compound  space group  case  functional  result
CuAl2Se4  I-4  spin-orbit: if heavy  r²SCAN  Allen-Dynes logarithmic average frequency ω_ln (r2SCAN, any SOC correction included) 10.8 meV; defect-free London length λ_L calculated with r2SCAN, including the spin-orbit correction if any 106 nm; intrinsic coherence length ξ_0 (r²SCAN, SOC-corrected where applicable) 164 nm; relative width of the superconducting gap distribution on the Fermi surface in r2SCAN, with any spin-orbit coupling correction 35 %; electron–phonon coupling constant times mean square phonon energy (r2SCAN, including any spin–orbit correction) 182 meV²
LaCu2Ga2  I4/mmm  spin-orbit: if heavy  r²SCAN  Allen-Dynes logarithmic average frequency ω_ln (r2SCAN, any SOC correction included) 7.8 meV; clean-limit London penetration depth 49 nm; intrinsic coherence length ξ_0 (r²SCAN, SOC-corrected where applicable) 165 nm; relative width of the superconducting gap distribution on the Fermi surface in r2SCAN, with any spin-orbit coupling correction 29 %; electron–phonon coupling constant times mean square phonon energy (r2SCAN, including any spin–orbit correction) 112 meV²
Sc4TiN5  I4/m  spin-orbit: if heavy  r²SCAN  Allen-Dynes logarithmic average frequency ω_ln (r2SCAN, any SOC correction included) 38.9 meV; defect-free London length λ_L calculated with r2SCAN, including the spin-orbit correction if any 57 nm; intrinsic coherence length ξ_0 (r²SCAN, SOC-corrected where applicable) 4502 nm; electron–phonon coupling constant times mean square phonon energy (r2SCAN, including any spin–orbit correction) 748 meV²
MoNi5Cu2  I4/mmm  spin-orbit: if heavy  r²SCAN  Allen-Dynes logarithmic average frequency ω_ln (r2SCAN, any SOC correction included) 20.2 meV; λ⟨ω²⟩ 165.1 meV²
Ta2Se  P4/nmm  -  Eliashberg theory (on r²SCAN's linear response, with PBEsol's spin-orbit correction)  Allen-Dynes logarithmic average frequency ω_ln (r2SCAN, any SOC correction included) 12.0 meV
Ba3ZnGa  Amm2  spin-orbit: if heavy  r²SCAN  Allen-Dynes logarithmic average frequency ω_ln (r2SCAN, any SOC correction included) 6.2 meV; defect-free London length λ_L calculated with r2SCAN, including the spin-orbit correction if any 116 nm; intrinsic coherence length ξ_0 (r²SCAN, SOC-corrected where applicable) 1278 nm; electron–phonon coupling constant times mean square phonon energy (r2SCAN, including any spin–orbit correction) 33 meV²
Ti2InN MAX phase  -  spin-orbit: if heavy  r²SCAN  Allen-Dynes logarithmic average frequency ω_ln (r2SCAN, any SOC correction included) 27.7 meV; defect-free London length λ_L calculated with r2SCAN, including the spin-orbit correction if any 70 nm; intrinsic coherence length ξ_0 (r²SCAN, SOC-corrected where applicable) 310 nm; relative width of the superconducting gap distribution on the Fermi surface in r2SCAN, with any spin-orbit coupling correction 118 %; electron–phonon coupling constant times mean square phonon energy (r2SCAN, including any spin–orbit correction) 542 meV²
SrAg  Cmcm  spin-orbit: if heavy  r²SCAN  Allen-Dynes logarithmic average frequency ω_ln (r2SCAN, any SOC correction included) 8.7 meV; λ⟨ω²⟩ 23.3 meV²